First-principles data

wurtzite Al0.75Sc0.25N with Si on 6.25% of the cation sites and compensating vacancies on 2.08% of the cation sites, (0001) film at -3% biaxial strain, one quasi-random Al32Sc12Si3N48 cell; LDA (remark: not checked against measurements); lattice constant a: 3.098 angstrom; c lattice parameter: 5.088 angstrom
polar orthorhombic (Pca21) HfO2 with La on 12.5% of the cation sites and Ta on 12.5% of the cation sites, stress-free, one quasi-random Hf24La4Ta4O64 cell; r2SCAN+rVV10 (remark: not checked against measurements; the polar phase is strongly distorted); lattice constant a: 5.343 angstrom; lattice constant b: 5.086 angstrom; c lattice parameter: 5.147 angstrom
theta-CuGa2 (P4/mmm); r2SCAN; a: 2.816 angstrom; unit-cell parameter c: 5.742 angstrom [observed: a = 2.83, c = 5.839 Å (θ, tetragonal)]
wurtzite-structure ZnO with 8.33% of its cation sites occupied by Be, (0001) film, biaxial strain ε = 0%, one quasi-random cation arrangement in a Zn$_{44}$Be$_4$O$_{48}$ cell; r2SCAN+rVV10 (remark: not checked against measurements); lattice constant a: 3.178 angstrom; c lattice parameter: 5.123 angstrom
Hf$_{0.5}$Zr$_{0.5}$O$_2$:Ba (Pca2₁, 6.25% cation-site substitution, 3.12% of O sites vacant for charge balance), cell and ions relaxed to zero stress, single Hf$_{15}$Zr$_{15}$Ba$_2$O$_{62}$ SQS cell; r2SCAN (remark: not checked against measurements); lattice constant a: 5.313 angstrom; lattice constant b: 5.051 angstrom; c lattice parameter: 5.139 angstrom
h-BN-like bulk AlN (layers kept flat) with 4.17% cation-site Ca and 4.17% anion-site O substitution, cell and ions relaxed to zero stress, single Al$_{46}$Ca$_2$N$_{46}$O$_2$ SQS cell; LDA (remark: not checked against measurements); lattice constant a: 3.296 angstrom; c lattice parameter: 4.152 angstrom
rutile TiO$_2$ supercell (8 formula units) containing 1 interstitial H plus 1 Gd substituting for Ti, lowest-energy configuration in the search, zero-stress geometry, symmetry P1, a ≤ b along the parent rutile axes; r2SCAN+rVV10 (remark: not checked against measurements); a: 4.650 angstrom; lattice parameter b: 4.765 angstrom; unit cell parameter c: 3.034 angstrom; volume per f.u.: 33.55 Å^3; max. cell-angle deviation from 90°: 3.5 deg
ZnO (wurtzite), Li content 16.7% and In content 16.7% of cation sites, cell and ions relaxed to zero stress, single Zn$_{32}$Li$_8$In$_8$O$_{48}$ SQS cell; r2SCAN+rVV10 (remark: not checked against measurements); lattice constant a: 3.285 angstrom; c lattice parameter: 5.126 angstrom
Sc-doped layered hexagonal GaN (8.33% of cation sites, layers held flat), ε$_{xx}$ = ε$_{yy}$ = 0% referred to the wurtzite phase's (0001) plane, one SQS realization, Ga$_{44}$Sc$_4$N$_{48}$; r2SCAN+rVV10 (remark: not checked against measurements); lattice constant a: 3.205 angstrom; c lattice parameter: 5.017 angstrom
layered hexagonal (held flat) AlN with Ca on 8.33% of the cation sites and Si on 8.33% of the cation sites, clamped to the wurtzite phase's (0001) plane at -1% biaxial strain, one quasi-random Al40Ca4Si4N48 cell; PBEsol (remark: not checked against measurements); lattice constant a: 3.117 angstrom; c lattice parameter: 4.530 angstrom
Al$_{0.75}$Sc$_{0.25}$N in the NaCl (B1) structure with 12.5% silicon on the metal sites and compensating metal vacancies on 4.17% of them, cell and ions relaxed to zero stress, single Al$_{28}$Sc$_{12}$Si$_6$N$_{48}$ SQS cell; PBEsol (remark: not checked against measurements); lattice constant a: 4.159 angstrom
perovskite BaTiO$_3$ with 1 Mg_Ti and 2 Ta_Ti substitutions in 8 formula units, stress-free monoclinic Cm phase, most stable ordering found, pseudocubic frame with a ≤ b ≤ c; PBEsol (remark: not checked against measurements); a: 4.017 angstrom; lattice parameter b: 4.024 angstrom; unit cell parameter c: 4.024 angstrom; volume per f.u.: 65.06 Å^3; average cation–anion–cation bond angle between linked octahedra: 174.8 deg; max. cell-angle deviation from 90°: 0.1 deg
180° domain wall on the (21$\bar{3}$0) plane in wurtzite Al$_{0.954}$B$_{0.046}$N, stepped IDB* (a kink each 2½ cells), propagating through movement of those kinks, one randomly drawn configuration (216 sites); r2SCAN+rVV10; a$_{single}$-domain: 3.080 angstrom; c (single domain): 4.937 angstrom
Ir7 Sc4 Si6 (Im$\bar{3}$m, No. 229); r2SCAN; a: 8.024 angstrom
wurtzite-structure AlN with 8.33% of its cation sites occupied by Gd, (0001) film, biaxial strain ε = +3%, one quasi-random cation arrangement in an Al$_{44}$Gd$_4$N$_{48}$ cell; PBEsol (remark: not checked against measurements); lattice constant a: 3.271 angstrom; c lattice parameter: 4.920 angstrom
AlN (wurtzite), Mg content 8.33% and Zr content 8.33% of cation sites, (0001) film, biaxial strain ε = -1%, one quasi-random cation arrangement in an Al$_{40}$Mg$_4$Zr$_4$N$_{48}$ cell; LDA (remark: not checked against measurements); lattice constant a: 3.126 angstrom; c lattice parameter: 5.005 angstrom
vacancy-compensated Ca-substituted B1-AlN (dopant cation fraction 18.8%, 6.25% of N sites empty), cell and ions relaxed to zero stress, single Al$_{39}$Ca$_9$N$_{45}$ SQS cell; r2SCAN+rVV10 (remark: not checked against measurements); lattice constant a: 4.269 angstrom
AlN (wurtzite), Mg content 16.7% and Ti content 16.7% of cation sites, cell and ions relaxed to zero stress, single Al$_{32}$Mg$_8$Ti$_8$N$_{48}$ SQS cell; HSE06 (remark: not checked against measurements); lattice constant a: 3.186 angstrom; c lattice parameter: 5.003 angstrom
charge-compensated Y/Ce co-doped polar orthorhombic Hf$_{0.5}$Zr$_{0.5}$O$_2$ (Pca2_1) with Y on 12.5% and Ce on 6.25% of cation sites and vacancies on 3.12% of O sites, cell and ions relaxed to zero stress, single Hf$_{13}$Zr$_{13}$Y$_4$Ce$_2$O$_{62}$ SQS cell; HSE06 (remark: not checked against measurements; the polar phase is strongly distorted; a more distorted form of the stress-free polar phase is lower); lattice constant a: 5.246 angstrom; lattice constant b: 5.127 angstrom; c lattice parameter: 5.143 angstrom
NaCl-type GaN with 8.33% Ca and 8.33% Zr substitution on the cation sublattice, cell and ions relaxed to zero stress, single Ga$_{40}$Ca$_4$Zr$_4$N$_{48}$ SQS cell; r2SCAN (remark: not checked against measurements); lattice constant a: 4.415 angstrom
planar-constrained hexagonal h-GaN with 25% of the cations replaced by Ca and 25% by Ti, cell and ions relaxed to zero stress, single Ga$_{24}$Ca$_{12}$Ti$_{12}$N$_{48}$ SQS cell; PBEsol (remark: not checked against measurements); lattice constant a: 3.532 angstrom; c lattice parameter: 4.564 angstrom
layered hexagonal (held flat) AlN with Y on 41.7% of the cation sites, stress-free, one quasi-random Al28Y20N48 cell; LDA (remark: not checked against measurements); lattice constant a: 3.567 angstrom; c lattice parameter: 4.537 angstrom
NaCl-type AlN with 16.7% Ca and 8.33% V substitution on the cation sublattice, cell and ions relaxed to zero stress, single Al$_{36}$Ca$_8$V$_4$N$_{48}$ SQS cell; LDA (remark: not checked against measurements); lattice constant a: 4.180 angstrom
Hf$_{0.5}$Zr$_{0.5}$O$_2$:Sr (Pca2₁, 6.25% cation-site substitution, 3.12% of O sites vacant for charge balance), cell and ions relaxed to zero stress, single Hf$_{15}$Zr$_{15}$Sr$_2$O$_{62}$ SQS cell; r2SCAN (remark: not checked against measurements); lattice constant a: 5.290 angstrom; lattice constant b: 5.058 angstrom; c lattice parameter: 5.128 angstrom